First-principles data

Formula & Symmetry & Case & Functional & Remark & low-frequency dielectric constant & lab value \\
\hline
ThCaLi2Te4 & P2/m & - & r2SCAN meta-GGA & - & 20.6 & - \\
AuLaO2 & R-3m & - & r2SCAN meta-GGA & - & 12.9 & - \\
TiGeSi2O8 & Immm & +1.6% (001) biaxial strain & DFT (PBEsol) & - & 24.4 & - \\
RbTaSe2 & P-6m2 & - & DFT (PBEsol) & doubtful & 14.4 & - \\
ilmenite-type NbNaO3 & R-3 & - & DFT (PBEsol) & - & 14.5 & NbNaO3 (Pbcm): static permittivity = 600 (single crystal) \\
NbTa3N4O4 & Cm & - & r2SCAN meta-GGA & - & 40.9 & - \\
SrHOI & P63mc & -3% biaxial strain in the (0001) plane & r2SCAN+D4 & - & 6.7 & - \\
Al2Te2S & P1 & - & r2SCAN meta-GGA & - & 9.3 & - \\